Calculated properties

| Crystal | Symmetry | Case | Functional | Result |
|---|---|---|---|---|
| KNbS2 | P63/mmc, #194 | oxygen incorporated on the sulfur sublattice (O(S)), under the most favorable growth conditions for the defect | r²SCAN with HSE06 band edges | defect formation energy at the valence band maximum (q = 0) 1.16 eV |
| Ga7AlAs8 | F-43m, #216 | vacant aluminum site (Va(Al)), under the most favorable growth conditions for the defect | r²SCAN with HSE06 band edges | defect formation energy at the valence band maximum (q = +1) 2.43 eV; defect formation energy at the valence band maximum (q = 0) 3.32 eV; defect formation energy at the valence band maximum (q = -2) 3.94 eV; defect formation energy at the valence band maximum (q = -3) 4.69 eV |